First-principles data

monoclinic ZrO2 (P21/c), F on O's site next to Ti on Zr's site, in its lowest form at each charge
functional: DFT-HSE06
remark: not checked against measurements
transition level above valence band (+1/0): 3.43 eV
pressure coefficient of the transition level's height above the valence band (+1/0): 11 meV/GPa
pressure coefficient of the transition level's depth below the conduction band (+1/0): -15 meV/GPa

Al(N(CH3)2)Cl2 adsorbed on Al/Cu-terminated η2-CuAl(001) (axes b < c < a)
functional: RPBE//rev-vdW-DF2
remark: the same calculation in rev-vdW-DF2 missed its lab check on binding energies
harmonic free energy of adsorption at 10 Pa (200 °C): -0.06 eV
harmonic free energy of adsorption at 10 Pa (300 °C): 0.23 eV
harmonic free energy of adsorption at 10 Pa (400 °C): 0.51 eV

InP (F$\bar{4}$3m), ordered substitutional alloy with Mg occupying 1/8 of the In sites, F$\bar{4}$3m In$_{7}$MgP$_{8}$ cell, zero net charge, (111)[11$\bar{2}$] shear deformation with all other strains free to relax
functional: DFT-r2SCAN
strain energy (at 1.4% shear strain): 0.3 meV/atom
strain energy (at 3.5% shear strain): 1.8 meV/atom
strain energy (at 7% shear strain): 7.1 meV/atom
strain energy (at 10.5% shear strain): 15.7 meV/atom
strain energy (at 14% shear strain): 27.5 meV/atom
strain energy (at 17.5% shear strain): 41.9 meV/atom

clean Mo(110), ordered monolayer of C6H6O (R-OH → RO* + ½ H2, R = phenyl)
functional: r2SCAN+rVV10 on rev-vdW-DF2 geometries
remark: this kind of calculation missed its lab check; at one density or more, a ring has leant over, and binds through its carbons
packing density with the lowest energy per molecule (out of 3.58, 4.09 and 4.77): 4.09 molecules/nm²

extra H atom on NiAl(110) (Al/Ni termination) at a pre-existing H coverage of 14.9 nm⁻², simulation cell of 0.94 nm² in the surface plane
functional: optB88-vdW//rev-vdW-DF2
remark: the same calculation in rev-vdW-DF2 missed its lab check on clean surfaces; the layer rearranges into a higher form than its reference, and a lower one may exist
formation energy (against H2(g)): -0.08 eV
change in adsorption energy from the clean surface (positive if weaker): 0.17 eV

AlN, defect pair of Al-site Zn and Al-site Ge, charge +1, spin 1/2, about C1 symmetry, nucleus: N with 3 Al at 1.84 to 1.89 Å and 1 Zn at 1.96 Å, 3.29 Å from the atom with the most spin
functional: r2SCAN on HSE06 geometries
quadrupole coupling eQVzz/h of ¹⁴N: 1.07 MHz
net spin on the atom (in its Voronoi cell): 0.067 electrons

amorphous GeSe2, one CO molecule, at one cell's bottleneck, centred 2.44 Å from the nearest atom of the undisturbed glass, closest contact O to Se 2.87 Å
functional: r2SCAN on r2SCAN+rVV10 geometries
remark: not checked against measurements; a learned potential made the glass; what the saddle joins is unconfirmed; the top is approximate, as no saddle converged
barrier to permeation (highest point of the easiest path through the glass, relative to the free gas): 0.58 eV
barrier to diffusion (highest point of the easiest path through the glass, relative to the lowest site): 0.61 eV

α-cristobalite SiO$_{2}$(101) slab with single (Q3) silanols at a coverage of 4.9 nm⁻², Sb atom (in C4H11N2Sb; bonded to 2 N, and to O of the surface) of the adsorbed product of the step O-Sb(NMe2)2* + H → O-Sb(NMe2)(NMeCH2)* + H2 (earlier: Sb(NMe2)3 binds at O-H and loses NMe2 as HNMe2), adsorbed at an areal density of 0.61/nm²
functional: PBEsol ΔSCF on r2SCAN+rVV10 geometries
remark: its lab check passed, but had no case like this; its calibration, in a metal, may not carry over; the product may have lower forms; less sure, as electrons probably drifted into a level that the hole pulls down
core-level Sb 3d5/2 binding energy (from the vacuum level of the adsorbate-free surface, calibrated to one measured line): 535.60 eV

amorphous InGaZnO$_{4}$ generated with a cooling rate of 3 K/ps, Zn atom (bonded to 4 O; 3.65 Å from the defect) at an O vacancy with one H 2.4 Å away (charge -1; as H on metal; the missing O was bonded to 2 Ga and 1 Zn; the metals nearest to the vacant site are Zn at 1.4 Å, Ga at 1.4 Å, Ga at 2.0 Å, Zn at 3.4 Å and Zn at 3.7 Å)
functional: DFT-r2SCAN
remark: such values missed their lab check; a learned potential made the glass; it may ionize in a larger cell; metals trap two of the electrons, and in HSE06 such forms are almost never as stable as charge +1
quadrupole coupling C_Q of ⁶⁷Zn: 27.6 MHz
field-gradient asymmetry η: 0.82

TaB2 (P6/mmm), Cl migration by the interstitial mechanism
functional: DFT-r2SCAN
remark: not checked against measurements; the real crystal is probably full of vacancies, unlike this ideal one; the small cell strains the interstitial, raising its energy; the small cell strains the saddle, raising its energy
migration barrier for diffusion within the (001) plane (without zero-point energy): 0.91 eV
migration barrier for diffusion within the (001) plane (with zero-point energy): 0.89 eV

gaseous Sn(hmds)(OH), name: (bis(trimethylsilyl)amido)(hydroxo)tin
functional: ωB97M-V//ωB97X-D3(BJ)
change in the cation's energy on relaxing from the neutral's geometry: -0.69 eV
change in the anion's energy on relaxing from the neutral's geometry: -0.39 eV

a shorted capacitor of polar (Pca21) Hf0.5Zr0.5O2 (001) between O-ended RuO2(100) electrodes, 8 cation planes thick, ordered alloy, rutile RuO2 strained to fit the film, abrupt single-domain model, polarization counted from cubic fluorite, with 1 O added for each outermost cation at its top interface, polarized away from the top interface
functional: PBEsol with a finer k-mesh on r2SCAN+rVV10 geometries
remark: not checked against measurements; an energy is sensitive to spin; the reference film became distorted at an interface; includes any change in the interface's reconstruction
energy change from the stoichiometric interface (relative to O2 at 0 K, uncorrected): 0.51 eV per O added